First-principles data

MnCu4In [F-43m] by PBEsol -> lowest zone-centre optic mode frequency (negative when imaginary) 79.19 cm⁻¹
TaNb<sub>2</sub>N<sub>3</sub> [P4/mmm, no. 123] by optB86b-vdW -> lowest zone-centre optic mode frequency (negative when imaginary) 139.8 cm⁻¹
triclinic Mg2BeHgZn2Te3S3 [P1, triclinic] by PET-OMAD-S (machine-learned potential) -> bulk modulus B 53 GPa
Ga<sub>2</sub>AlAs<sub>3</sub> [P3m1, no. 156], constrained to the Ga<sub>2</sub>AlP<sub>3</sub> lattice by HSE06 -> calculated band gap 1.85 eV
Y<sub>2</sub>CuAg [Amm2, no. 38] by r²SCAN -> density ρ 6.250 g/cc, average distance from each atom to its closest neighbor 2.896 angstrom, length of lattice vector a 4.637 angstrom, b-axis lattice constant 3.765 angstrom, length of lattice vector c 10.63 angstrom, average nearest-neighbor distance at the 9-coordinate Cu site 2.984 angstrom
Sn<sub>4</sub>S<sub>2</sub>TeSe [Pm, no. 6] by SCAN -> average electron effective mass 0.32 m₀
Ta2CTe2 [R-3m], on the lattice of Ta2CSe2 by HSE06+D3(BJ) -> calculated band gap 0.00 eV
LaInSe2 [Pmn21] by PBEsol -> calculated band gap 1.15 eV